DFT results

r2SCAN gives Be on the Mg site (BeMg) in sellaite (MgF2) a Q_Bader(Be), q = 0 of 1.82 e. r2SCAN gives Be on the Ba site (BeBa) in rhombohedral BaTiO3 a Q_Bader(Be), q = +2 of 1.75 e and a Q_Bader(Be), q = 0 of 1.75 e.